Computed values

ZnMgGeS4 (space group I-4, No. 82) was studied in SevenNet-l3i5 (machine-learned potential), where its formation energy equals -0.75 eV per atom. AlInCu2S4 (space group I-42m, No. 121) (-3% uniaxial deformation along [001]) was studied in DFT-PBEsol (remark: without LO-TO splitting), where its highest zone-center phonon equals 447 cm⁻¹. Within SevenNet-l3i5 (machine-learned potential), ScLuSe2O6F2 (space group Pm, No. 6) is found to have a formation energy of -2.37 eV per atom. Within GFN1-xTB (tight binding), Ti6N (space group P-31m) (+1.5% biaxial strain in the (0001) plane, other dimensions held) is found to have an energy relative to the unstrained cell of 9.112 meV/atom and a mean in-plane stress, positive in tension of 5.491 GPa. ZrHf2SSe5 (space group Cm, No. 8) (-1% biaxial strain parallel to (001)) was studied in HSE06+D3, where its calculated band gap equals 1.04 eV. Zn2Hg2S3Se (space group R3m, No. 160) was studied in DFT (LDA), where its volume equals 22.6 Å³ per atom. AlNiRuNb (space group I-4m2, No. 119) (under an applied pressure of 8 GPa) was studied in rSCAN, where its calculated band gap equals 0.00 eV. ZnCdGeS4 (space group I-4, No. 82) was studied in DFT-PBEsol, where its volume equals 21.6 Å³ per atom. Within WC, Ba2ZnF6 (space group P-3m1) (+1.5% uniaxial strain along [0001]) is found to have a calculated smallest direct gap of 5.743 eV. AlGaAu2O4 (space group Pnnm, No. 58) was studied in DFT-PBEsol, where its formation energy equals -1.57 eV per atom. AlZn2NaTe4 (space group I-42m, No. 121) was studied in DFT-PBEsol, where its elastic Debye temperature equals 167.9 K. Ag2SrSe2 (space group P-3m1, No. 164) was studied in DFT-PBEsol, where its lowest optical phonon at the zone centre (negative if imaginary) equals 49.89 cm⁻¹.